Simulation summary

| Compound | Space group | System | Theory | Remark | Result |
|---|---|---|---|---|---|
| the aqueous cleavage of the Ga-P bond of Ga(OH)2(H2O)-PH2 (a cluster model of GaP) by water | - | 6 further explicit waters, in pure water, hydrolysis | ωB97M-V/C-PCM//B3LYP-D4 | this method missed its lab check; in ωB97M-V/SMD it lies below a neighboring minimum, so is no barrier from that side; includes the metal's uptake of water; the metal may hold too few waters | ΔG_TS2 relative to the free reactants (Ga-P breaking, T = 25 °C) -11.8 kJ/mol |
| OH-terminated α-cristobalite SiO2(101) with 4.9 OH nm⁻² as single silanols | - | reaction O-SiH2(NHtBu)* + NH3 → O-SiH(NH2)(NHtBu)* + H2 (co-reactant's ligand exchange; following O-H* + SiH2(NHtBu)2 → O-SiH2(NHtBu)* + tBuNH2; the grafted Si is bonded to one O of the surface), 1.63 nm² cell | transition-state theory on HSE06-D3(BJ)//r2SCAN+rVV10 | r2SCAN+rVV10 missed its lab check on barriers; a higher saddle may lie on the way | log10(kf/s⁻¹) at 300 °C starting from the adsorbed pre-reaction complex -2.3; log10(kf/s⁻¹) at 400 °C starting from the adsorbed pre-reaction complex -0.4 |
| gas-phase reaction Ru(C2H5)Cp(CO)2 + SiCl(OSiH3)3 → Ru(C2H5)Cl(CO)2 + Si(OSiH3)3(cyclo[CHCHCHCHCH]) | - | second reactant: a molecular model of a chloride; surface modeled: silica | PBE0-D3(BJ)//ωB97X-D3(BJ) | not checked against measurements | ΔH‡(298 K) relative to separated reactants on the singlet surface 197.7 kJ/mol |
| SiHCH3* → CH3* + SiH* on the Mo/Si-terminated tetragonal MoSi2(110) surface | - | - | r2SCAN+rVV10//rev-vdW-DF2 | not checked against measurements | reaction energy at infinite separation of the adsorbed species 0.64 eV |
| reaction Ni(iPr-dad)2* → Ni(iPr-dad)* + iPr-dad* on Al/Ni-terminated NiAl(110) precovered with 12.2 Al per nm² | - | 1.64 nm² cell, iPr-dad: 1,4-diisopropyl-1,4-diazabutadiene | rev-vdW-DF2 | this method missed its lab check on clean surfaces' barriers; the barrier may be too high, as the path starts above the reactants' lowest state; no saddle was found on the path | peak energy of the proposed reaction pathway with respect to the adsorbed reactant 1.69 eV; E_max of the proposed path vs. gas-phase reactant 0.51 eV |
| reaction Ir(EtCp)(cod)* → Ir(cyclo[CH2CH2CHCHCH2CHCHCH])(EtCp)* + H* on Ir(100) | - | cod: 1,5-cyclooctadiene | rev-vdW-DF2 | this method missed its lab check | forward activation barrier from the adsorbed reactant 0.54 eV; energy of the activated complex relative to the reactant in the gas phase -1.26 eV |
| HfO4Zr | #7 | La–N complex (La_{Zr}–N_{O}), polar orthorhombic phase, Hf and Zr in alternate (001) planes, charge +1, spin 1/2, on the O site with 2 Hf and 2 Zr at a mean 2.19 Å, about C1 symmetry | PBEsol on HSE06 geometries | - | total spin population on the Hf atoms 0.01 electrons; total spin population on the La atoms 0.01 electrons; total spin population on the N atoms 0.59 electrons; total spin population on the O atoms 0.40 electrons; total spin population on the Zr atoms 0.00 electrons |
| Al2O3 on As-terminated In0.5Ga0.5As(001) | - | As atom (bonded to 2 Ga at 2.52 Å and 2 In at 2.58 to 2.66 Å; 3.0 Å from the defect's centre; 6.8 Å into the In0.5Ga0.5As from the interface) at interstitial H (charge +1; 9.0 Å into the In0.5Ga0.5As from the interface) in a stack | r2SCAN ΔSCF on HSE06 geometries | atoms' shifts narrowly missed their lab check; one small model of the interface; the alloy is an ordered stand-in | As 3d binding energy shift referenced to the average in the interior of defect-free In0.5Ga0.5As 0.34 eV |
| ZB AsGa | - | As–S complex (As_{Ga}–S_{As}), charge +1, C3v symmetry, local vibrational mode: the only one, 2-fold degenerate | RPBE at r2SCAN's lattice | - | vibrational wavenumber in the harmonic approximation using a cell with 64 sites and a single k point 310 cm-1 |
| gaseous As(OH)3 | - | name: trihydroxyarsine | binary-encounter-Bethe (BEB) theory on Hartree-Fock orbitals with an ωB97M-V threshold | this method missed its lab check | maximum total electron-impact ionization cross section 8.13 Å² |
| wurtzite GaN | - | Ir substitutional on Ga (Ir_{Ga}), charge 0, spin 1, about Cs symmetry, nucleus: Ga with 4 N at 1.93 to 1.95 Å, 3.15 Å from the atom with the most spin, mean of 2 alike | HSE06 | - | e²qQ/h for ⁶⁹Ga -5.58 MHz; ηQ 0.18; net unpaired spin inside the atomic Voronoi polyhedron 0.017 electrons; local s-channel spin population (PAW-sphere projection) 0.001 electrons; d-orbital spin population in the atom's PAW sphere 0.007 electrons |
| uncovered (111) face of nickel | - | band of the symmetric Ni-Cl stretch of Cl bonded to three Ni (mixed with the motion of the slab's own bonds; one mode per cell) at the reacting site after the step MoO2Cl2 → MoO2Cl* + Cl*, 0.8 nm² cell | r2SCAN+rVV10 | not checked against measurements; the product may have lower forms | infrared intensity per cell for polarization perpendicular to the surface 1.0 km/mol |
| shorted Hf0.5Zr0.5O2-based FeCAP (Pca21 phase, (111) orientation) with Ir(111) electrodes | - | 6 cation planes thick, ordered alloy, fcc Ir strained to fit the film, abrupt single-domain model, polarization counted from cubic fluorite, with 1/2 N added for each outermost cation at its top interface | PBEsol with a finer k-mesh on r2SCAN+rVV10 geometries | not checked against measurements | energy asymmetry between the polar states, E(Pup) − E(P_down) -0.12 J/m^2 |
| bare, unpassivated amorphous Al2O3 | - | C atom (bonded to 3 H and C) of intact adsorbed EtOH, coverage 0.90 per nm² | r2SCAN+rVV10 | one small patch, and a learned potential made the glass; at best metastable, as a reacted form is lower | bonded C–H distance 1.09 angstrom; bond distance R(C–C) 1.51 angstrom; vertical distance above the highest heavy atom of the adsorbate-free surface 1.6 angstrom |
| Al_Si near the SiO2/Al0.25Ga0.75N polar-face interfaces | - | 1.7 Å into the amorphous SiO2 from interface 1, the metal face, (0001), of Al0.25Ga0.75N against SiO2, at a site bonded to 4 O | TASK | one site in one model; one charge is only metastable; involves a charge at which the stack's own anions bond to each other; the same calculation in HSE06 missed its lab check | thermodynamic charge-state transition energy (+1/0) from the valence band top of Al0.25Ga0.75N -0.26 eV |
| the gas-phase addition Nb((CH3)3CN)(N(CH3)2)3 + BH3 → NbH(BH2NC(CH3)3)(N(CH3)2)3 | - | - | PW6B95-D3(BJ)//ωB97X-D3(BJ) | not checked against measurements; part of the path wasn't followed, so the barrier may be higher; a lower saddle may exist | enthalpy of the singlet transition state for step 2 of 2 relative to the separated reactants at 298 K -92.7 kJ/mol |
| amorphous In-Ga-Zn oxide (In:Ga:Zn = 4:1:1) | - | Zn atom (neighbours O at 1.89, 1.99 and 2.05 Å; H at 1.64 Å; nearest metal In at 3.00 Å; 1.64 Å from the defect) at an O vacancy holding two H (charge 0; as two H on metals; the missing O was bonded to 3 In and 1 Zn; nearest metals In at 2.2 Å, Zn at 2.2 Å, In at 2.3 Å, In at 2.5 Å and Ga at 3.2 Å) | r²SCAN | such values missed their lab check; a learned potential made the glass | ⁶⁷Zn quadrupole coupling C_Q (eQV_zz/h) 20.0 MHz; asymmetry parameter η of the electric field gradient tensor 0.72 |
| wurtzite AlN | #186 | Mg–Zn complex (Mg_{Al}–Zn_{Al}), charge 0, spin 1, about Cs symmetry, nucleus: Al with 4 N at 1.84 to 1.92 Å, 3.84 Å from the atom with the most spin, mean of 2 alike | HSE06 | - | quadrupole coupling constant CQ(²⁷Al) 5.67 MHz; ηQ 0.42; net unpaired spin inside the atomic Voronoi polyhedron -0.002 electrons; local s-channel spin population (PAW-sphere projection) -0.003 electrons; p contribution to the site's PAW-sphere spin magnetisation -0.004 electrons; d-orbital spin population in the atom's PAW sphere 0.004 electrons |
| Ta2N | P-31m | C migration by the interstitial mechanism, at rest C takes a site of N and pushes that atom out | r²SCAN | not checked against measurements; the lowest interstitial has a host atom off its site, which may take a high barrier to reach; in the undisturbed crystal it would dissolve less, bind to vacancies more strongly and perhaps move faster; reaching this path from the most stable site may cost more | migration energy for three-dimensional diffusion excluding zero-point energy 3.77 eV; activation barrier for 3D migration including zero-point vibrational energy 3.73 eV |
| Al3Cu2 | #164 | freestanding 2.91-nm-thick (10-10)-oriented thin film, 25 atomic layers, both faces Al-terminated | RPBE on rescaled r2SCAN geometries | not checked against measurements | E − E_bulk per atom (0 K, μ of excess atoms set to that of metallic Al) 0.072 eV per atom; surface energy per nominal area at 0 K (excess atoms referenced to Al metal) 1.11 J/m^2 |
| amorphous indium gallium zinc oxide with an atomic ratio of In:Ga:Zn = 1:3:6 | - | O atom (bonded to 1 In, 1 Ga and 2 Zn; 3.49 Å from the defect) at interstitial H (charge +1; as a hydroxyl; nearest metals Zn at 2.2 Å, Zn at 2.4 Å, Ga at 2.4 Å, In at 2.7 Å and Zn at 2.8 Å) | r²SCAN | not checked against measurements; a learned potential made the glass; without the cell's charged background, about 0.2 eV higher per unit of positive charge; with the core hole its sign may differ | initial-state contribution to the O 1s binding energy shift from the average over O atoms in the defect-free film 0.68 eV; initial-state O 1s core-level shift (CLS) from the same atom's binding energy in the pristine structure 0.00 eV |
| NiCl2 on Si-precovered (15.6 nm⁻²), Si-terminated NiSi2(111) | - | 1.15 nm² cell | rev-vdW-DF2 | an adsorbed state may be short-lived; it may split as it lands | shortest Ni-Si distance (adsorbate Ni, surface Si) 2.13 angstrom; shortest Cl-Si distance (adsorbate Cl, surface Si) 2.23 angstrom; intra-adsorbate Ni–Cl bond length 2.41 angstrom |
| Si (001) (2×1 phase, H-capped elsewhere) | - | band of the antisymmetric Ge-H stretch of GeH3 bonded to Ge (mixed with the antisymmetric Ge-H stretch of GeH3 bonded to Si; 2 modes per cell) at the reacting site after the step Ge2H6(g) → GeH3* + GeH3* (at the two atoms of one dimer (bare Si and bare Ge)), 2.4 nm² cell | GGA-PBEsol | not checked against measurements; the product may have lower forms; rough, from few k-points | per-cell infrared absorption intensity summed over x and y in the surface plane 250 km/mol |
| uncovered (111) face of rhodium | - | surface Rh atom (bonded to 9 Rh, and to C of the adsorbate; 0.1 Å above the adsorbate-free surface's top heavy atom) beside intact adsorbed CoCp2, coverage 1.01 per nm² | r2SCAN+rVV10 | partly dissociated, with a bond stretched by over 18%; includes a rearrangement of the slab | shortest Rh–Rh bond 2.65 angstrom; maximum bond distance r_max(Rh–Rh) 2.76 angstrom; Rh(surface)-C(adsorbate) bond distance 2.10 angstrom |